compound  case  functional  E_vac − E_VBM [eV]
BaO  (10-10) film, about 8 Å thick, with Sr for the outermost Ba  HISS+SOC  4.35